Simulation summary

Mg₂CdZnTe₄ [Cm] was studied in MACE-MPA-0 (machine-learned potential), where its bulk modulus equals 36 GPa.
InScO₃ [Cm] (at the lattice parameters of InGaO₃) was studied in PBEsol, where its mean distance to the nearest neighbour equals 1.997 Å and its mean distance from the Sc site to its first shell of neighbours equals 2.027 Å.
Sr₃Ni₆P₂Sb₄ [Immm] was studied in PBE, where its volume equals 19.5 Å³ per atom.
Mn₃PO₇ [R3m] was studied in PBEsol, where its lowest optical phonon at the zone centre (negative if imaginary) equals -63.84 cm⁻¹.
MoSeTe [P-6m2] was studied in GLLB-SC, where its hole mass (harmonic mean over directions) equals 0.865 m_e.
CsLaSi₄ [Pmmm] was studied in PET-OMat-S (machine-learned potential), where its bulk modulus equals 35 GPa.
cassiterite (SnO₂) was studied in LDA, where its hole mass (harmonic mean over directions) equals 1.359 m_e.
Within GFN1-xTB (tight binding), 2H-WSSe [P6₃mc] (-2% (0001) biaxial strain) is found to have a volume of 17.2 Å³ per atom.
MgCdHgTe₃ [P3m1] was studied in PBEsol, where its lattice constant a equals 4.598 Å, its lattice constant c equals 11.19 Å, its density equals 5.837 g/cm³ and its mean distance to the nearest neighbour equals 2.803 Å.
Within PBEsol, PbMg₂SeTe₂ [Cm] is found to have a hole mass (harmonic mean over directions) of 0.758 m_e.
Within HSE03, ZrNb₂Si₃O₁₂ [P1] is found to have a calculated band gap of 1.66 eV.
Within PBEsol, MnFe3Pt2Ni2 [Pmmm] is found to have a lattice constant a of 3.561 Å, a lattice constant b of 3.717 Å, a lattice constant c of 7.479 Å, a density of 12.24 g/cm³ and a mean distance to the nearest neighbour of 2.539 Å.